Calculated properties

| crystal | case | method | remark | ⁶⁷Zn quadrupolar coupling constant C_Q [MHz] |
|---|---|---|---|---|
| InGaZnO$_4$ in the amorphous phase | Zn atom (bonded to 4 O; 3.73 Å from the defect) at an O vacancy holding one H (charge -1; as H on metal; the missing O was bonded to 2 Ga and 2 Zn; nearest metals Zn at 2.0 Å, Ga at 2.0 Å, Zn at 2.0 Å, Ga at 2.4 Å and Zn at 3.3 Å) | HSE06 on r2SCAN geometries | such values missed their lab check; a learned potential made the glass; metals trap two of the electrons, and in HSE06 such forms are almost never as stable as charge +1 | -18.8 |